Simulation summary

- the reaction CH2CO* → CH2C* + O* on Ru(0001): rev-vdW-DF2 (remark: not checked against measurements) ΔE_rxn (species adsorbed separately) -1.09 eV
- surface reaction cyclo[C(CHC)CCCHCHCH](ads) → cyclo[C(CC)CCCHCHCH](ads) + H(ads) on Mo(321): optB88-vdW//rev-vdW-DF2 (remark: not checked against measurements) ΔE_rxn (species adsorbed separately) -0.20 eV